First-principles data

Ba₈ZnGa₂ [C2/m] was studied in PBEsol (remark: without LO-TO splitting), where its maximum zone-center phonon frequency (no LO-TO splitting) equals 111 cm^-1.

Within PET-OMat-S (machine-learned potential), MgCd₃HgTe₅ [Cm] (remark: without LO-TO splitting) is found to have a maximum zone-center phonon frequency (no LO-TO splitting) of 240 cm^-1.